Computed values

amorphous InGaZnO<sub>4</sub> quenched at 3 K/ps, O atom (bonded to 2 In and 2 Zn; 3.80 Å from the defect) at an O vacancy (charge 0; the missing O was bonded to 3 In; nearest metals In at 1.7 Å, In at 2.1 Å, In at 2.4 Å, Ga at 2.9 Å and Ga at 3.5 Å) by LAK on r2SCAN geometries (remark: such values missed their lab check; a learned potential made the glass) -> NQCC C_Q for ¹⁷O -1.38 MHz
non-crystalline In–Ga–Zn oxide with [In]:[Ga]:[Zn] = 2:1:1, O atom (bonded to 3 In and 1 Zn; 3.06 Å from the defect) at an O vacancy (charge +2; the missing O was bonded to 2 In and 2 Ga; nearest metals In at 2.2 Å, In at 2.5 Å, Ga at 2.5 Å, Ga at 2.6 Å and In at 3.0 Å) by LAK on r2SCAN geometries (remark: such values missed their lab check; a learned potential made the glass; includes a lasting rearrangement of the glass) -> NQCC C_Q for ¹⁷O 2.45 MHz